With B3LYP-D4/C-PCM, we obtain for transition state 1 in the aqueous-phase Mo–O scission of the MoO3 model cluster MoO2(OH)-OMoO2OH by HF (1 further explicit water, etchant at 1 mol/L, a path on which the metal first binds the new group; at this point: Mo-F forms and H transfer) a Mo-O distance (bond to the leaving group) of 1.879 Å, a magnitude of the imaginary frequency of 75 cm-1, a Mo-F distance (forming bond) of 3.125 Å and an angle between the forming bond and the bond to the leaving group of 77 degrees. Calculations on the gas-phase protolysis MoO2(acac)2 + (CH3)3CNH2 → MoO2((CH3)3CNH)(acac) + Hacac (Hacac: acetylacetone (enol), acac: acetylacetonate) with ωB97X-D3(BJ) yield a Mo-O distance (reacting bond in the first reactant) of 2.00 Å, a Mo-O Mayer bond order (reacting bond in the first reactant) of 0.95, a Hirshfeld charge on the Mo in the first reactant of 0.93 e, a H-N distance (reacting bond in the second reactant) of 1.02 Å and a H-N Mayer bond order (reacting bond in the second reactant) of 0.99. With ωB97X-D3(BJ), we obtain for the gas-phase reaction MoOF4 + Si(OSiH3)3 → MoF4 + Si(O)(OSiH3)3 (second reactant: a molecular model of an E′ centre, which is a threefold Si with an unpaired electron; surface modeled: silica) a Mo-O distance (reacting bond in the first reactant) of 1.63 Å, a Mo-O Mayer bond order (reacting bond in the first reactant) of 2.07 and a Hirshfeld charge on the Mo in the first reactant of 1.13 e. Calculations on the saddle point for acidic hydrolysis of the Mo-O bond in MoO2(OH)-OMoO2OH, a cluster model of MoO3, by H3O⁺ in water (1 further explicit water, etchant at 1 mol/L, hydrolysis; at this point: Mo-O breaks and H transfer) with B3LYP-D4/C-PCM yield a Mo-O distance (bond to the leaving group) of 2.282 Å and a magnitude of the imaginary frequency of 510 cm-1. Calculations on the transition state of the gas-phase reaction MoO2(acac)2 + cyclo[NHSiH2NHSiH2] → MoO2(cyclo[NSiH2NHSiH2])(acac) + Hacac (singlet path; second reactant: a molecular model of a silazane ring of two Si; surface modeled: silicon nitride; Hacac: acetylacetone (enol), acac: acetylacetonate) with ωB97X-V yield a Mo-O distance (breaking bond) of 2.21 Å, a Mo-O Mayer bond order (breaking bond) of 0.41, a H-N distance (breaking bond) of 1.33 Å, a H-N Mayer bond order (breaking bond) of 0.34, a Mo-N distance (forming bond) of 2.07 Å and a Mo-N Mayer bond order (forming bond) of 0.72. Calculations on the gas-phase protolysis MoHCp(CO)3 + HCOOH → Mo(HCOO)Cp(CO)3 + H2 with ωB97X-D3(BJ) yield a Mo-O distance (new bond in the first product) of 2.14 Å, a Mo-O Mayer bond order (new bond in the first product) of 0.65, a Hirshfeld charge on the Mo in the first product of 0.41 e, a H-H distance (new bond in the second product) of 0.76 Å and a H-H Mayer bond order (new bond in the second product) of 1.00. With B3LYP-D4/C-PCM, we obtain for the intermediate in the aqueous cleavage of the Mo-O bond of MoO2(OH)-OMoO2OH (a cluster model of MoO3) by F⁻ (4 further explicit waters, etchant at 1 mol/L, a path on which the metal first binds the new group; at this point: with the bond whole and a new group other than water on the metal) a Mo-O distance (bond to the leaving group) of 1.898 Å, a Mo-F distance (new bond) of 1.933 Å and an angle between the new bond and the bond to the leaving group of 152 degrees. With ωB97X-D3(BJ), we obtain for the reaction of MoF5 with CH3OH to form Mo(CH3O)F4 and HF in the gas phase a Mo-O distance (new bond in the first product) of 1.81 Å, a Mo-O Mayer bond order (new bond in the first product) of 1.14, a Hirshfeld charge on the Mo in the first product of 1.02 e, a H-F distance (new bond in the second product) of 0.93 Å and a H-F Mayer bond order (new bond in the second product) of 0.97.